Calculated properties

RPBE ΔSCF on r2SCAN+rVV10 geometries predicts that a Cl atom (bonded to Ti, and to Co of the surface; one of 2 alike) of intact adsorbed TiCl4 on pristine cobalt (0001) substrate (surface coverage 1.19 nm⁻²) (remark: its lab check passed, but had no case like this) has a BE(Cl 2p3/2) relative to the Fermi edge with single-line experimental calibration of 198.41 eV.
rev-vdW-DF2 predicts that Al(CH3CH(CH2)CH3)(iPr-amd) adsorbed on Al/Cu-terminated θ-CuAl2(101) (iPr-amd: N,N'-diisopropylacetamidinate) (remark: this method missed its lab check) has a ΔEf [Al(s), CH₄(g), NH₃(g), H₂(g) reference] of 6.68 eV.
LAK with a full core hole on r2SCAN geometries predicts that an O atom (neighbours Ga at 1.83 Å (which has 4 O), Zn at 1.88 Å (3 O), Zn at 1.90 Å (3 O); 3.28 Å from the defect) at an O vacancy (charge 0; the missing O was bonded to 1 In and 2 Zn; nearest metals In at 1.7 Å, Zn at 1.7 Å, Zn at 2.9 Å, Ga at 3.1 Å and Ga at 3.3 Å) in amorphous InGaZnO₄ with a low mass density of 5.24 g cm⁻³ (broadening = 1 eV, energy calibrated to expt. ZnO peak) (remark: such values missed their lab check; a learned potential made the glass) has an O K-edge XANES onset energy at σ = 0.25 Mb of 532.35 eV, an O K-edge absorption centroid position in the 528–548 eV window of 538.44 eV, a photon energy of the 1st of 2 absorption maxima at the oxygen K edge of 534.0 eV and an O K-edge XAS peak position (peak 2 of 2) of 536.5 eV.
HSEsol gives the Al(Si)-Hᵢ complex in sinoite (disilicon dinitride oxide) (global-minimum configuration found for each charge state) (remark: the pair may not be bound; not checked against measurements) a (0/2−) charge transition level above the VBM of 4.77 eV, a shift per unit pressure of the (0/-2) defect level measured from the valence band edge, ET − EV of 26 meV/GPa and a pressure dependence of the (0/-2) level depth below EC, d(EC − ET)/dP of 33 meV/GPa.
r2SCAN-D4//rev-vdW-DF2 gives solid B3S3Br3 (SMILES BrB1SB(Br)SB(Br)S1) (molecular crystal, space group P21/c, 4 formula units per primitive cell) (remark: the same calculation in rev-vdW-DF2 missed its lab check on differences between like compounds) a static-lattice sublimation energy of 80.2 kJ mol⁻¹, an enthalpy of sublimation at 298 K of 75.6 kJ mol⁻¹ and a ΔE_disp (D4 part of the static sublimation energy) of 55.6 kJ mol⁻¹.
DD-r2SCAN gives Rh(Sn) in cassiterite (tin dioxide) (global-minimum configuration found for each charge state) (remark: not checked against measurements) a ΔV_rel (q = +1, EF = EV) of -5.8 Å^3 and a charge-state +1 relaxation volume, Fermi level pinned to the conduction band edge of 2.8 Å^3.
LAK on r2SCAN geometries gives an O atom (bonded to 3 In; 3.71 Å from the defect) at an O vacancy with one H 2.2 Å away (charge -1; as H on metal; the missing O was bonded to 4 In; the metals nearest to the vacant site are In at 1.8 Å, In at 2.0 Å, In at 2.4 Å, In at 2.6 Å and In at 3.7 Å) in amorphous InGaZnO_x (In/Ga/Zn molar ratio 3/1/1) (remark: such values missed their lab check; a learned potential made the glass; it may ionize in a larger cell; metals trap two of the electrons, and in HSE06 such forms are almost never as stable as charge +1) a ¹⁷O quadrupolar coupling constant C_Q of 4.77 MHz.
r2SCAN on HSE06 geometries gives Pd(Si) in beta-silicon nitride [P6₃/m, #176] (charge -2, spin 1, about Cs symmetry, nucleus: Si with 4 N at 1.64 to 1.77 Å, 2.95 Å from the atom with the most spin, mean of 2 alike) (remark: the isotropic part lacks core polarization) an A_iso(²⁹Si) of -2.71 MHz and an A_dip(²⁹Si) (A∥ = A_iso + 2A_dip) of -0.61 MHz.
RPBE//r2SCAN+rVV10 gives the reaction Mn* + Cl* + H2O(g) → Mn(OH)* + HCl(g) at a top Mn atom (originally bonded to 5 Cl) on (101̄4) MnCl₂ (periodic surface cell, 1.58 nm² in area) (remark: not checked against measurements) a reaction energy of the ligand's uptake of 0.34 eV.
DFT-r2SCAN gives Pt(Nb) in hexagonal NbN (niobium nitride) [P6̄m2, #187] a partial charge on platinum from Bader analysis of -0.15 e, a μ(Pt) of 0 μ_B, a defect relaxation volume of 1.8 Å^3, a shortest platinum-nitrogen distance of 2.24 Å and a shortest platinum-niobium distance of 2.63 Å.
r2SCAN molecular dynamics predicts that a primary Al recoil in hexagonal AlN (aluminum nitride) [P6₃mc, #186] (wurtzite (B4), 4-fold coordinated by N, 192-atom box at 0 K, initial momentum tilted about 3° from [101̄0] and 59° from the bond vector toward a neighbor, with the N atom 3.6 Å ahead lying 0.5 Å off the recoil axis, one simulation with 97.2 eV transferred to the struck atom) has an E_pot(t = 35.63 fs) − E_pot(perfect crystal) of 50.13 eV, an E_pot(t = 54.58 fs) − E_pot(perfect crystal) of 64.78 eV, an E_pot(t = 82.19 fs) − E_pot(perfect crystal) of 66.05 eV, an E_pot(t = 122.27 fs) − E_pot(perfect crystal) of 52.44 eV, an E_pot(t = 179.98 fs) − E_pot(perfect crystal) of 44.08 eV and an E_pot(t = 270.8 fs) − E_pot(perfect crystal) of 36.85 eV.
HISS gives La(Hf) in ordered Hf₀.₅Zr₀.₅O₂ [Pc, #7] (total spin moment of 2 μB in the +1 charge state and 1 μB in the 0 charge state) (remark: the same atoms are lower as another defect; the host itself traps this carrier about as well; this method missed its lab check) a (+/0) charge transition level above the VBM of 1.07 eV and a (+/0) charge transition level below the CBM of 5.43 eV.
DFT-r2SCAN gives an O atom (bonded to 3 In; 2.93 Å from the defect) at an O vacancy (charge +2; the missing O was bonded to 3 In; nearest metals In at 2.4 Å, In at 2.6 Å, In at 2.8 Å, In at 2.8 Å and Ga at 2.9 Å) in non-crystalline In-Ga oxide of metal composition In:Ga = 3:1 (remark: not checked against measurements; a learned potential made the glass; without the cell's charged background, about 0.2 eV higher per unit of positive charge; with the core hole its sign may differ) an initial-state contribution to the O 1s binding energy shift from the average over O atoms in the defect-free film of 0.11 eV and an O 1s BE shift (initial state only, same atom, defective minus pristine) of -0.02 eV.
rev-vdW-DF2 gives the SiH₃CH₃* → CH₃* + SiH₃* step on a mixed Co/Si-terminated CoSi(100) slab carrying 4.3 co-adsorbed PF₃ per nm² (slab area 1.17 × 10⁻¹⁴ cm² per cell) (remark: this method missed its lab check on clean surfaces' barriers; the clean surface's value is doubtful) a transition-state destabilisation relative to the clean surface, both energies referenced to the gas (positive = less stable) of 0.58 eV.
r2SCAN molecular dynamics predicts that a primary Ga recoil in cubic GaSb (gallium antimonide) [F4̄3m, #216] (PKA coordinated by 4 Sb, 144-atom supercell, 0 K, recoil direction [-1 -0.72 0.65], 11° from the direction to a bonded neighbor, impact parameter 0.5 Å with the Sb atom 2.6 Å ahead) (remark: the pseudopotentials are a few % off in the closest collision) has a peak kinetic energy of the most energetic secondary recoil for a primary recoil of 14.3 eV of 9.3 eV and a peak kinetic energy of the most energetic secondary recoil for a primary recoil of 15.7 eV of 10.2 eV.
HSE06 on r2SCAN geometries gives an In atom (bonded to 5 O; 2.51 Å from the defect) at interstitial H (charge -1; as a hydroxyl; nearest metals Zn at 2.4 Å, Zn at 2.4 Å, Zn at 2.4 Å, Zn at 2.4 Å and In at 2.5 Å) in non-crystalline In-Zn oxide of metal composition In:Zn = 1:2 (remark: such values missed their lab check, which had only other elements; a learned potential made the glass; it may ionize in a larger cell; metals trap two of the electrons, and in HSE06 such forms are almost never as stable as charge +1) a ¹¹⁵In quadrupolar coupling constant C_Q of 326 MHz.
DFT-HSE06 predicts that a Si-site vacancy close to the interface of a ZrO₂/SiO₂ bilayer on Si(001) (d = 7.2 Å into Si, interface 1, upper Si (001)/SiO₂, 4 Si neighbours bonded to the site, EF = VBM(Si), referenced to Si) (remark: one site in one model; not converged with the cell's size; not checked against measurements) has a formation energy, charge state -2 of 5.69 eV.
r2SCAN+rVV10//rev-vdW-DF2 predicts that the reaction MoH2Cp2* → MoH2(Cp)* + (Cp)* on Mo(321) precovered with 1.8 (Cp) per nm² (1.67 nm² cell) (remark: the same calculation in rev-vdW-DF2 missed its lab check on clean surfaces' barriers; the barrier may be far too high, as the path may not begin at the reactant's lowest pose) has a transition-state destabilisation relative to the clean surface, both energies referenced to the gas (positive = less stable) of 1.77 eV.
r2SCAN+rVV10 predicts that Pca2₁ HfO₂ with 6.25% Gd on cation sites, compensated by vacancies on 1.56% of O sites (in-plane lattice fixed to the polar phase's (111) plane at +1% biaxial strain, most stable orientation of this phase, one Hf₃₀Gd₂O₆₃ special quasirandom structure) has an effective coordination number of Gd of 6.4, a mean interatomic distance from Gd to its bonded neighbors of 2.299 Å, an effective coordination number of Hf of 6.6, a mean interatomic distance from Hf to its bonded neighbors of 2.135 Å, an effective coordination number of O of 3.4 and a mean interatomic distance from O to its bonded neighbors of 2.140 Å.
r2SCAN+rVV10 predicts that the reaction Si-Si + HBr → Si-Br + H-Si of one molecule with one Si-Si bond in amorphous SiOₓ with x = 1.75 (modelled as Si40O70) (at one 2.32 Å bond picked for a low transition state, with the attacked Si bonded to 3 O and 1 Si, and the leaving Si to 3 O and 1 Si at angles of 104°, 114° and 115° to the bond) (remark: not checked against measurements; the glass is a bond-switching model) has a pre-reactive complex energy relative to the separated reactants (free molecule and empty glass) of -0.41 eV.
HSE06 ΔSCF on r2SCAN geometries predicts that a Ga atom (neighbours O at 1.81, 1.85, 1.88 and 1.92 Å; nearest metal Ga at 2.99 Å; 1.99 Å from the defect) at an O vacancy (charge +2; the missing O was bonded to 3 Ga; nearest metals Ga at 2.0 Å, Ga at 2.2 Å, Ga at 2.6 Å, Ga at 3.1 Å and Ga at 3.4 Å) in non-crystalline Ga₂O₃ (remark: not checked against measurements; a learned potential made the glass; without the cell's charged background, about 0.2 eV higher per unit of positive charge) has a Ga 2p XPS binding energy shift vs. the mean over Ga atoms in the defect-free film of 0.69 eV.
DFT-PBEsol gives Co migration along the hcp Ru (112̄1)[11̄00] symmetric tilt GB (remark: the same calculation in r2SCAN missed its lab check) a migration energy of the Co–vacancy pair on Ru sites along [11̄00] of 1.63 eV and a migration energy of the Co–vacancy pair on Ru sites along [112̄6̄] of 1.63 eV.
PBE0-D3(BJ) on r2SCAN+rVV10 geometries gives the reaction Nb-O + CH3OH → Nb-OCH3 + H-O of one molecule with one Nb-O bond in glassy Nb₂O₅ (attack on the Nb of an NbO5 unit at one 3.39 Å bond chosen for a low saddle point, leaving O shared by 2 Nb at 113° and 134° to that bond) (remark: a learned potential made the glass) a computed zone-center band gap of the bare supercell before adding the molecule of 5.04 eV and a computed zone-center band gap of the supercell with the intact molecule next to the reaction site of 4.94 eV.
r2SCAN-D4//rev-vdW-DF2 gives the sublimation 1/2 Ga2(C5H12N3)2(NMe2)4(s) → GaC9H24N5(g) (C5H12N3 has SMILES CN(C)C(=[N-])N(C)C) (molecular crystal (hypothetical), prototype: Al analogue, space group: P1̄, f.u. per primitive cell: 2, disorder: approximated by an ordered model) (remark: the same calculation in rev-vdW-DF2 missed its lab check on differences between like compounds) a static-lattice sublimation energy of 184.9 kJ mol⁻¹ and a latent heat of sublimation at 298 K, estimated by subtracting 2RT from the static energy of 179.9 kJ mol⁻¹.